hybrid DFT (HSE06) gives zircon-type TmAsO4 (remark: 4f levels left out) a theoretical band gap of 6.04 eV.
hybrid DFT (HSE06) predicts that ZnInAlS4 in I-4, no. 82 has a theoretical band gap of 3.34 eV.